Calculated properties

| Compound | Space group | System | Theory | Remark | Result |
|---|---|---|---|---|---|
| HF₂⁻-induced rupture of the Si–C bond of Si(CH₂SiH₃)(OH)₂-CH₂SiH₃ (a molecular model of SiC or SiCO) in aqueous media | - | 3 additional explicit water molecules, 1 M etchant, associative mechanism | LC-ωPBE-D3(BJ)/SMD//B3LYP-D4 | this method missed its lab check | Gibbs free energy of association of the separated reactants into the reactant complex at 25 °C 16.9 kJ mol⁻¹; Gibbs energy of activation Δ‡G for TS1 measured from the isolated reactants (formation of the Si-F bond, 25 °C) 76.4 kJ mol⁻¹; G(adduct intermediate) − G(separated reactants) at 25 °C 56.2 kJ mol⁻¹; Gibbs free energy of TS2 (Si–C bond cleavage with 3 H transfers) relative to the separated reactants at 25 °C 167.9 kJ mol⁻¹; product-complex free energy at 25 °C, referenced to the free reactants -76.2 kJ mol⁻¹ |
| non-crystalline In–Ga–Zn oxide with [In]:[Ga]:[Zn] = 2:1:2 | - | O atom (bonded to 1 In, 2 Ga and 1 Zn; 2.53 Å from the defect) at interstitial H (charge +1; as a hydroxyl; nearest metals Zn at 2.4 Å, In at 2.5 Å, Ga at 2.5 Å, Ga at 2.5 Å and Zn at 2.6 Å) | r²SCAN | such values missed their lab check; a learned potential made the glass | ¹⁷O NMR quadrupolar coupling parameter C_Q -3.74 MHz; asymmetry parameter of the nuclear quadrupole interaction 0.19 |
| vacancy of N beside a vacancy of N in free-standing monolayer h-BN | - | - | dielectric-dependent range-separated hybrid r2SCAN | the conduction band edge is a weakly bound state; such values missed their lab check | charge-state transition level (2+/+) under the CBM 7.75 eV; donor ionization energy (+/0) 5.72 eV; charge-state transition level (0/-) under the CBM 2.06 eV |
| organosilicate glass (SiCOH) with two methyl groups to three Si (modelled as Si27C18O45H54) | - | one He atom, at one cell's bottleneck, centred 2.26 Å from the nearest atom of the undisturbed glass, closest contact He to H 2.45 Å | r2SCAN on r2SCAN+rVV10 geometries | not checked against measurements; the glass is a bond-switching model; what the saddle joins is unconfirmed; the barrier is only a lower bound for its path | permeation energy barrier ΔE_perm (top of the easiest pathway through the glass, with the free gas as zero) 0.07 eV; migration barrier from the lowest-energy site to the highest saddle point on the most favorable path through the glass 0.06 eV |
| interstitial H in amorphous InGaZnO4 of low density (5.53 g/cm³) | - | mean over O sites bonded to 2 Ga + 2 Zn | r²SCAN | a learned potential made the glass; not checked against measurements | energy relative to the mean O site, charge state +1 0.13 eV |
| CH₃CH₂OH* → CH₃CHOH* + H* on W(110) | - | - | rev-vdW-DF2 | - | d(C–H) at the transition state for the bond being cleaved 1.49 angstrom; imaginary frequency of the transition state (magnitude, rigid slab) 927 cm⁻¹; q_ads(TS), net Bader charge -0.34 e; ZPE(TS) − ZPE(reactant state) -0.17 eV |
| diamond cubic silicon | Fd-3m | substitutional Pt paired with substitutional Al (PtSi–AlSi), charge 0, spin 1/2, about C1 symmetry, nucleus: Si with 4 Si at 2.35 to 2.36 Å, 3.77 Å from the atom with the most spin | r2SCAN on HSE06 geometries | - | spin-up minus spin-down electron count in the atom's Voronoi cell 0.031 electrons |
| NH₂/NH-terminated amorphous Si₃N₄ (4.3 NH₂/nm², 4.3 NH/nm²) | - | reaction [C4H10N]H* + Hf(NMe2)4 → [C4H10N]Hf(NMe2)3* + HNMe2 (Hf(NMe2)4 = tetrakis(dimethylamido)hafnium) at a full inhibitor layer of butylamine (bound by BuNH2 → C4H11N*; 1.7 per nm²), A = 1.16 nm², P = 10 Pa | transition-state theory on optB88-vdW//r2SCAN+rVV10 | not checked against measurements; an unconfirmed saddle; its edge-sharing tetrahedra may be unusually reactive; one patch of a glass that a learned potential made; other bonds change too; the slab has a lower form; with estimated vibrations | log10 of the net rate per site in s⁻¹ at 150 °C, for this reaction in the absence of competing ones -0.5; log10 of the net rate per site in s⁻¹ at 250 °C, for this reaction in the absence of competing ones -1.7; log10 of the net rate per site in s⁻¹ at 350 °C, for this reaction in the absence of competing ones -2.6 |